formula & symmetry & case & theory & remark & formation energy [eV] \\
\hline
CdZn2O3 & Pm & neutral O vacancy (site 1 of 6), 24-atom cell, from the pure elements & HSE06 & doubtful: it includes the strain energy of another functional's geometry & 2.69 \\
ordered In$_{0.125}$Ga$_{0.75}$Al$_{0.125}$N & No. 216 & neutral In self-interstitial (In$_\text{i}$), 32-atom simulation cell, with respect to the elemental phases & SevenNet-0+D3(BJ) (machine-learned potential) & - & 7.58 \\
Ga$_5$Al$_2$N$_5$P$_2$ & No. 1 & neutral Ga-on-Al antisite defect (Ga$_\text{Al}$) (3-fold site), 28-atom simulation cell, with respect to the elemental phases & MS-PBEl & doubtful: it includes the strain energy of another functional's geometry & 1.56 \\
rhodium platinum nickel germanide RhPtNi$_2$Ge$_2$ & No. 99 & neutral Rh-on-Ni antisite defect (Rh$_\text{Ni}$), 24-atom simulation cell, with respect to the elemental phases & MS2 & doubtful: it includes the strain energy of another functional's geometry & 0.22 \\
Ti3InN2 & P63/mmc & neutral N vacancy, 48-atom cell, from the pure elements & PET-MAD-S 1.6 (machine-learned potential) & - & 4.01 \\
IrNiCu2Al4 & Cmm2 & neutral Ni vacancy, 32-atom cell, from the pure elements & AM05 & doubtful: it includes the strain energy of another functional's geometry & 2.02 \\
Ca$_2$AsH & No. 63 & neutral As vacancy (V$_\text{As}$), 32-atom simulation cell, with respect to the elemental phases & HSE06 & doubtful: it includes the strain energy of another functional's geometry & 4.28 \\
zirconium tantalum nitride Zr$_3$TaN$_2$ & No. 63 & neutral N vacancy (V$_\text{N}$) (next to 1 Ta and 5 Zr), 24-atom simulation cell, with respect to the elemental phases & GGA-PBEsol & - & 4.28 \\
Zr$_2$Co$_2$Al intermetallic & No. 127 & neutral O interstitial defect (O$_\text{i}$), 30-atom simulation cell, with respect to the elemental phases & HSE06 & doubtful: it includes the strain energy of another functional's geometry & -3.31 \\
yttrium aluminum sulfide Y$_4$AlS$_3$ & No. 65 & neutral Y self-interstitial (Y$_\text{i}$), 32-atom simulation cell, with respect to the elemental phases & r²SCAN & - & 4.48 \\
ordered Hf$_{0.5}$Ti$_{0.5}$N & No. 166 & neutral Hf-on-Ti antisite defect (Hf$_\text{Ti}$), 28-atom simulation cell, with respect to the elemental phases & r²SCAN+SOC & - & 0.13 \\
Sc$_6$AsP$_2$Sb$_3$ & No. 12 & neutral O interstitial defect (O$_\text{i}$), 36-atom simulation cell, with respect to the elemental phases & HSE06 & doubtful: it includes the strain energy of another functional's geometry & -1.57 \\